First-principles data

At the BEEF-vdW level, ZrTa3 (Fm-3m, #225) (on the lattice of TiTa3) shows a bulk modulus B of 210 GPa.
At the r2SCAN+D3(BJ) level, Hf2SnS4Se2 (P3m1, #156) shows an energy at which optical absorption first reaches 10 per micrometre of 2.153 eV, a reflectivity R(λ = 589 nm) of 33.58 %, a refractive index n (λ = 589 nm) of 3.712, a refractive index n (λ = 193 nm) of 2.569 and an absorption index k at 193 nm of 1.856.
At the HSE12 level, AmO2 (Fm-3m) shows a largest local spin magnetic moment μ_spin of 5.006 μB.
In experiments on NbSi2 (P6222), the formation enthalpy is -32.1 kcal/mol (298 K). At the DFT-LDA level, NbSi2 (P6/mmm, #191) shows a ΔH_f of -0.13 eV/atom.
According to CHGNet 0.3.0 (machine-learned potential), MnAl (Pm-3m, #221) (-0.75% uniaxial strain along [111]) has an average volume per atom of 12.9 Å3/atom.
According to SevenNet-l3i5 (machine-learned potential), Gd3SbO3 (C2/m, #12) (remark: not the ground state) has a ΔH_f of -2.82 eV/atom.
According to MEAM (force field), MoPd4 (I4/m, #87) has an average volume per atom of 14.8 Å3/atom.
At the GGA-PBEsol level, CrSn2 (P6222) shows a magnetic moment per atom of 0.81 μB/atom.